| crystal | symmetry | system | method | calculated bandgap [eV] |
|---|---|---|---|---|
| orthorhombic ordered Mg<sub>0.5</sub>Zn<sub>0.5</sub>S | Pmc2<sub>1</sub> | under uniaxial strain of -2.4% in the [010] direction | MS2 | 3.08 |